r2SCAN run on amorphous InGaZnO4 generated with a cooling rate of 270 K/ps, O atom (bonded to 1 In and 2 Zn; 2.90 Å from the defect) at an O vacancy holding one H (charge -1; as H on metal; the missing O was bonded to 1 In, 1 Ga and 2 Zn; nearest metals Ga at 1.9 Å, Zn at 2.1 Å, In at 2.3 Å, Ga at 2.4 Å and Zn at 2.5 Å) (remark: not checked against measurements; a learned potential made the glass; metals trap two of the electrons, and in HSE06 such forms are almost never as stable as charge +1; without the cell's charged background, about 0.2 eV higher per unit of positive charge; with the core hole its sign may differ) finished: O 1s XPS binding energy shift (initial-state approximation) referenced to the mean of all O sites in the defect-free film = -0.25 eV, initial-state oxygen 1s core-electron binding energy minus that of the same atom without the defect = 0.29 eV